First-principles data

| Formula | Theory | Energy relative to the phase-separated binaries [meV per atom] |
|---|---|---|
| 0.65-micron-thick AlP with 1E15/cm³ doping | DFT-PBEsol | 0.0 |
| 0.7-micron-thick AlIn3P4 with 1E15/cm³ doping | DFT-PBEsol | 7.5 |
| 10 µm of 3C-C, doped to 5e15 cm⁻³ | DFT-PBEsol | 0.0 |
| 20 µm of 2H-GaN, doped to 2.8e16 cm⁻³ | DFT-PBEsol | 0.0 |
| In4AsP3 at +1.75% strain | DFT-PBEsol | 4.5 |
| AlIn3Sb4 as modeled | DFT-PBEsol | 4.7 |
| GaIn3As4 at +1.1% strain | DFT-PBEsol | 13.2 |
| GaSb subjected to a strain of +1.5% | DFT-PBEsol | 0.0 |
| wurtzite (2H) BP layer 20 µm thick with a dopant density of 7 × 10^15 cm^-3 | DFT-PBEsol | 7.2 |
| 20 µm of 2H-AlGaN2, doped to 1.2e16 cm⁻³ | DFT-PBEsol | 7.9 |
| 0.95-µm-thick GaInP2 doped at 3×10¹⁶ cm⁻³ | DFT-PBEsol | 24.3 |
| 1.06 µm of GaAs, doped to 3e16 cm⁻³ | DFT-PBEsol | 0.0 |
| 0.5-micron-thick Al3InAs4 with 1E15/cm³ doping | DFT-PBEsol | 8.6 |
| 10-micron zincblende AlN film with a doping level of 2 x 10^15 cm^-3 | DFT-PBEsol | 22.7 |